Computed values

Mo1 Se8 W3 (#25) (ε<sub>biax</sub> = +4.5% in the (010) plane) was studied in HSE06@PBE, where its calculated E<sub>gap</sub> equals 0.9 eV.